Computed values

According to DFT (r2SCAN), GeSiCSn [R3m] has a minimum optical phonon frequency ω_min at the Γ point (imaginary modes negative) of 94.02 cm-1.
According to MEAM (force field), Mn5Fe [P-62m] (shear strain of +1.12% between the [11-20] and [1-100] directions) has a minimum optical phonon frequency ω_min at the Γ point (imaginary modes negative) of 113.9 cm-1.
At the DFT (r2SCAN) level, CsKIn2Pb2 [P4mm] shows a minimum optical phonon frequency ω_min at the Γ point (imaginary modes negative) of 25.21 cm-1.
At the DFT (PBEsol) level, Ti6AgAl [P-6m2] shows a minimum optical phonon frequency ω_min at the Γ point (imaginary modes negative) of 103.0 cm-1.
According to optPBE-vdW, AgCuIn2Se4 [I-4] has a minimum optical phonon frequency ω_min at the Γ point (imaginary modes negative) of 32.51 cm-1.
At the DFT (r2SCAN) level, Ga2Al5As2Sb5 [R3m] ([0001] axis strained uniaxially by -1.2%) shows a minimum optical phonon frequency ω_min at the Γ point (imaginary modes negative) of 31.30 cm-1.
According to hybrid DFT (HSE06), NbVW2 [Fm-3m] has a minimum optical phonon frequency ω_min at the Γ point (imaginary modes negative) of 156.7 cm-1.
At the DFT (PBEsol) level, Cd2Zn3S4Se [I-4m2] shows a minimum optical phonon frequency ω_min at the Γ point (imaginary modes negative) of 34.51 cm-1.